Within LDA, a (10-10)-oriented surface of Y3RhIn2Al3 (space group P-62m, #189) (t_film = 18.5 Å) is found to have a work function of 3.71 eV. Within HSE06, a (010)-oriented surface of Ba2HgAsSb (space group P21/m, #11) (t_film = 14.1 Å) is found to have a surface energy of 0.57 J/m². The (110) surface of Pb2CdSeTe2 (space group C2/m) (8.3 Å film) was studied in LDA, where its ionization potential equals 4.93 eV. Ti3Co2Au3 (space group P-62m, #189) was studied in r²SCAN, where its formation energy equals -0.40 eV per atom. Co2NiCu2 (space group R-3m, #166) was studied in r²SCAN, where its net magnetic moment equals 0.85 μB per atom. Bi substituting for Ge in stannite Cu2ZnGeS4 (space group I-42m) (1 in 4) was studied in r2SCAN+rVV10 (remark: doubtful: it includes the strain energy of another functional's geometry), where its substitution energy equals 1.54 eV. The point defect Ga(Sn) (site 1 of 2) in CaRu4Sn6 (space group I-42m, #121) (substitution level 1/18) was studied in HSE06, where its substitution energy equals 0.59 eV. HgO (space group P3221) was studied in DD-r2SCANH, where its calculated widest gap near the Fermi level equals 2.780 eV and its calculated gap between filled and empty levels equals 2.780 eV. In the lab, HgO (Pnma) shows a band gap of 2.21 eV (300 K). Sr4Bi2O (space group I4mm, #107) was studied in PBEsol, where its volume equals 30.9 Å³ per atom. Within LDA, RuRh3Al4 (space group Pmmm) is found to have a density of states within about 0.4 eV of the Fermi level of 0.208 states/eV per atom. The (110) surface of La5Ag3 (space group P4/mmm) (13.3 Å film) was studied in HSEsol (remark: doubtful: it includes the strain energy of another functional's geometry), where its surface energy equals 0.80 J/m². Within PBEsol, the point defect Mo(Hf) (site 1 of 3) in Hf5Zn (space group Cmmm, #65) (substitution level 1/30) is found to have a density of states within about 0.4 eV of the Fermi level of 1.000 states/eV per atom. The point defect Vac(Os)^{0} in Cs2OsCl4Br2 (space group I4/mmm, #139) (36-atom supercell, elemental reference states) was studied in r²SCAN, where its formation energy equals 4.50 eV. Ca4Sb2S (space group I-42d, #122) was studied in GAM, where its calculated widest gap near the Fermi level equals 0.707 eV and its calculated gap between filled and empty levels equals 0.707 eV. Au substituting for Ni (site 2 of 2) in Ni3GeS2Se2 (space group C2) (1 in 12) was studied in PBEsol, where its substitution energy equals 0.98 eV. Ti2Fe3Sb2 (space group R3m) was studied in MACE-MPA-0 (machine-learned potential), where its volume equals 15.0 Å³ per atom.